First-principles data

Formula & Space group & Case & Method & Hole mass (harmonic mean over directions) [m_e] & Energy relative to the unstrained cell [meV/atom] & Mean in-plane stress, positive in tension [GPa] \\
\hline
orthorhombic ZrO$_{2}$ (zirconia) & Pca2$_{1}$ & +1% biaxial strain in the (100) plane & PBEsol & 1.856 & 2.652 & 4.096 \\